First-principles data

Q: What does HISS+SOC give for the (1 1 0) surface plane of Sr-Ag-Bi compound SrAgBi in F-43m, No. 216 (12.5 Å thin film)?
A: The EA is 3.21 eV.

Task: estimate the r2SCAN-L result for the (0 1 0) surface plane of CaPtSi (calcium platinum silicide) in Pnma, No. 62 (8.7 Å thin film).
Answer: density of electronic states g(E) within roughly 0.2 eV on either side of the Fermi level 0.464 states/eV per atom

Task: estimate the PBEsol result for a neutral copper-on-aluminum antisite defect (10-fold site) in Yb-Cu-Al compound YbCu4Al8 in Immm, No. 71 (26-atom supercell) (remark: doubtful: it relaxed to a cell whose proportions differ from the given one's by over 8%).
Answer: density of electronic states g(E) within roughly 0.4 eV on either side of the Fermi level 0.671 states/eV per atom

Q: What does MACE-MPA-0 (machine-learned potential) give for the (0 0 1) surface plane of Ca-Rh-Sn compound CaRhSn2 in Cmcm, No. 63 (7.5 Å thin film)?
A: The specific surface energy is 0.80 J m⁻².

Q: What does HSE06 give for a (110) film of Mg-La-Ni-Al compound MgLaNiAl (with a thickness of about 8 Å, orientation given in the ordered crystal's own axes)?
A: The work function Φ is 4.04 eV.

Q: What does LDA give for an iron atom occupying a platinum lattice site in Pt-Cu-Al compound Pt2CuAl2 in P4/mbm, No. 127 (sublattice concentration 1/12)?
A: The density of electronic states g(E) within roughly 0.4 eV on either side of the Fermi level is 0.285 states/eV per atom.

Q: What does SCAN+rVV10 give for Gd substituting for Ti in anti-CdI2-type Ti2O in P-3m1 (1 in 18)?
A: The density of electronic states g(E) within roughly 0.4 eV on either side of the Fermi level is 0.422 states/eV per atom, the electron spin polarization in an energy window around E_F is -5.53 %, the net magnetic moment of the simulation cell (spin only) is 7.045 Bohr magnetons and the maximum site-projected spin moment is 6.952 Bohr magnetons.

Task: estimate the PBEsol result for the V-Ir-Rh compound V12Ir3Rh in Fm-3, No. 202.
Answer: average volume per atom 13.2 Å³/atom

Task: estimate the HSE06 result for the (010) surface of In3Ga2PAs4 in Cm (6.2 Å film).
Answer: EA 4.41 eV

Q: What does BEEF-vdW give for the (100) surface of KMnCl3 in P4/mbm (10.3 Å film) (remark: not the ground state; doubtful: it includes the strain energy of another functional's geometry)?
A: The specific surface energy is 0.22 J m⁻².

Q: What does rVV10 give for the (001) surface of NiCuTe in P4/nmm (17.3 Å film)?
A: The theoretical VBM–CBM gap is 0.00 eV.

Q: What does HSE12s give for the (001) surface of SiSn in Fmmm (16.4 Å film, hydrogen-capped)?
A: The theoretical E_g (direct) is 0.248 eV.